First-principles data

We ran LDA on Ti2CSn MAX phase (P6_3/mmc) (biaxially strained by +1.6% in the (0001) plane) and found that its density of states within about 0.2 eV of the Fermi energy is 0.449 states/eV per atom, its E(ε) − E(0) is 6.289 meV/atom and its mean in-plane stress (negative in compression) is 5.179 GPa.
When tetragonal Ni6InAs (P4/mmm) (biaxially strained by +2.4% in the (100) plane) is calculated with rSCAN (remark: doubtful), the density of states within about 0.2 eV of the Fermi energy is 0.592 states/eV per atom.
We ran SevenNet-0+D3(BJ) (machine-learned potential) on orthorhombic RbBF4 (Cmcm) (remark: without LO-TO splitting) and found that its highest optical phonon frequency at Γ is 1010 cm-1.
When trigonal WSiC2 (P3m1) (biaxially strained by -3.6% in the (0001) plane) is calculated with SevenNet-l3i5 (machine-learned potential), the E(ε) − E(0) is 39.62 meV/atom and the mean in-plane stress (negative in compression) is -12.92 GPa.
In the lab, NiAs2 (Pa-3) shows a density of 7.24 g/cm³ (pyrite, 298 K) and a = 5.763 Å (pyrite, 298 K). When pyrite-type NiAs2 is calculated with PBE, the D_calc is 7.113 g/cm3, the avg. NN distance r_NN is 2.406 Å, the unit-cell edge length a is 5.796 Å and the ⟨d⟩ from the Ni site to its 6 NNs is 2.406 Å.
When monoclinic In2Ga2SbBi3 (Pm) (biaxially strained by -1.2% in the (001) plane) is calculated with PBEsol, the distance from Ga to its farthest first-shell neighbor is 2.998 Å and the (001) out-of-plane strain is 1.805 %.
We ran r2SCAN on monoclinic ordered Ga0.25Al0.75N (Pm) (biaxially strained by +2% in the (010) plane) (remark: without LO-TO splitting) and found that its highest optical phonon frequency at Γ is 727 cm-1.
We ran r2SCAN on a two-dimensional (2D) nanosheet of Sn2PtSSe5 (strained +1.5% along both in-plane axes) and found that its computed E_g is 1.33 eV.